Computed values

Within DFT (PBEsol), Cr₂Li₃MgPd₁₈ (space group I4mm) (remark: not the ground state) is found to have a volume of 14.2 Å³ per atom.